crystal, symmetry, case, lab value, method, remark, result
Nb1 Ni1 P1 Zr1, "P21/m, No. 11", "(010) surface plane, t_film = 5.3 Å", -, HISS, doubtful: it includes the strain energy of another functional's geometry, surface energy 2.5 J/m²
B1 Ga1 N1 P1, -, "Ge_{Ga} defect in a sheet, 1 in every 8 substituted", -, r2SCAN+D3(BJ), -, substitution energy 1.8 eV
F7 In1 Sc2, "Cmmm, No. 65", "neutral V_{F} defect (site 2 of 3), 30-atom supercell, elemental reference states", -, HSE06, -, defect formation energy 6.6 eV
scandium(III) selenide (Sc2Se3), "P21/m, No. 11", "(010) surface plane, t_film = 9.5 Å", bulk Sc2Se3 (Fddd): band gap 2.13 eV, HSE06, -, calculated smallest direct gap 2.207 eV
Ba1 Ir1, "R-3m, No. 166", "(11-20) surface plane, t_film = 8.7 Å", -, LDA, doubtful: it includes the strain energy of another functional's geometry, surface energy 1.0 J/m²
Al1 Ru4 Ta3, "P4/mmm, No. 123", "Ge_{Al} defect, 1 in every 4 substituted", -, HSE06, -, density of states within about 0.4 eV of the Fermi level 0.342 states/eV per atom
Co2 Cu1 Ta1, "P4/mmm, No. 123", "neutral Cu_{Co} defect, 32-atom supercell, elemental reference states", -, PBEsol, -, defect formation energy 1.4 eV
Mg1 Pt2 Ti2, "P4/mbm, No. 127", "(101) surface plane, t_film = 9.6 Å", -, r²SCAN, "doubtful: the cells may differ in a second way, such as a distortion that only some of them made, so their differences needn't come from the stated change", surface energy 1.8 J/m²
Cu2Te2O5Cl2, P-4, "Br substituting for Cl, 1 in 8", -, r2SCAN+D4, not the ground state; doubtful: it includes the strain energy of another functional's geometry, substitution energy 0.3 eV
D022 niobium trialuminide, -, "Sc_{Nb} defect, with 11.1% scandium", -, r2SCAN+rVV10, -, density of states within about 0.4 eV of the Fermi level 0.207 states/eV per atom
Ga1 In3 Se2 Te2, "Pm, No. 6", -, -, B3LYP, -, calculated band gap 1.2 eV
Cu1 Ga1 Pt2, "I4/mmm, No. 139", -, -, HISS+SOC, -, calculated band gap 0.0 eV
B20 manganese monosilicide, -, "(001) surface plane, t_film = 8.9 Å", -, PET-OMat-S (machine-learned potential), -, surface energy 2.1 J/m²
Al4 Co3 Mn1, "P4/mmm, No. 123", "(110) surface plane, t_film = 4.0 Å", -, r²SCAN, doubtful, spin polarisation near the Fermi level -37.76 %
Hg1 S2 Zn1, "R3m, No. 160", "neutral Hg_{Zn} defect, 28-atom supercell, elemental reference states", -, SevenNet-0 (machine-learned potential), -, defect formation energy 1.3 eV
Ag2 Au1 S2, "I4/mmm, No. 139", -, -, MACE-MPA-0 (machine-learned potential), -, bulk modulus 40 GPa
MoAl4, I4/m, -, -, r2SCAN+SOC, -, density of states within about 0.2 eV of the Fermi level 0.478 states/eV per atom
Al1 Co3 Sc2, "P63/mmc, No. 194", -, -, r²SCAN, -, density of states within about 0.4 eV of the Fermi level 1.115 states/eV per atom; shear modulus (Hill average) 58.42 GPa; Young's modulus (Hill average) 154.9 GPa; elastic constant C11 257.6 GPa; elastic constant C12 87.91 GPa; elastic constant C13 101.3 GPa
Ca1 Mg3 Sr2, "P4/mmm, No. 123", -, -, HSE06, -, density of states within about 0.2 eV of the Fermi level 0.754 states/eV per atom
Ag2 Ta3, "I4/mmm, No. 139", "(110) surface plane, t_film = 7.1 Å", -, HISS, -, calculated band gap 0.0 eV
La3Rh2In3, C2/m, "(010) surface, 4.8 Å film", -, r²SCAN, -, surface energy 1.1 J/m²
Hf5 N6 Zr1, "R32, No. 155", "neutral V_{Zr} defect, 48-atom supercell, elemental reference states", -, HSE06, doubtful: it includes the strain energy of another functional's geometry, defect formation energy 3.8 eV
BaAuSn, P63/mmc, -, -, PBEsol, -, elastic constant C33 47.22 GPa; elastic constant C44 16.75 GPa; Poisson's ratio (Hill average) 0.343; longitudinal speed of sound in a polycrystal 2.922 km/s; transverse speed of sound in a polycrystal 1.429 km/s; elastic Debye temperature 152.4 K
PdZrMoSe6, Cm, "neutral Pd interstitial, 27-atom cell", -, r2SCAN+rVV10, -, largest shift of a host atom 0.086 Å